First-principles data

ordered Mg0.4Cd0.6O in I4/mmm, No. 139 by SCAN -> calculated direct band gap 2.046 eV
RhPd5 in P4/mmm, No. 123 by r2SCAN -> D(E) averaged from about 0.2 eV below to about 0.2 eV above EF 1.934 states/eV per atom
AlAsS4 in I-4 by r2SCAN -> volume per atom 24.2 Å^3/atom
NbPt in P4/mmm, No. 123 by r2SCAN -> lowest Γ-point phonon frequency excluding acoustic modes (imaginary reported as negative) 140.1 1/cm
ordered Ba0.25Sr0.75HAs in Imm2, No. 44 by LDA -> heat of formation -0.71 eV per atom
ordered Hf0.5Zr0.5B2 in P6/mmm, No. 191 by LDA -> heat of formation -1.11 eV per atom
InSnSb in P63mc, No. 186, uniaxial strain ∥ [0001]: +2.4% by r2SCAN -> D(E) averaged from about 0.2 eV below to about 0.2 eV above EF 0.396 states/eV per atom, strain energy per atom 2.247 meV per atom, uniaxial tensile stress (negative in compression) 0.934 GPa
AuInSn in P63mc, No. 186 by PBEsol -> heat of formation -0.15 eV per atom